Computed values

beta-Ga2O3, Mg_Ga–S_O complex, charge +3, on the O site with 3 Ga at 1.84 to 1.94 Å and the Ga site with 6 O at 1.94 to 2.07 Å, atom: O with 1 S at 1.61 Å, 1 Ga at 1.94 Å and 1 Mg at 2.20 Å, 1.6 Å from the defect
functional: HSE06 ΔSCF on r2SCAN geometries
remark: such values missed their lab check
ΔE_B(O 1s) relative to the same site in the perfect lattice: 3.15 eV
O 1s core-level shift with respect to the site-averaged pristine bulk value: 2.92 eV

zircon-type HfSiO4, V_O–H_i complex, charge -3, atom: O with 1 Si at 1.58 Å and 1 Hf at 1.99 Å, 4.3 Å from the defect
functional: PBEsol ΔSCF on r2SCAN geometries
remark: such values missed their lab check
O 1s binding energy shift with respect to the pristine bulk: -1.54 eV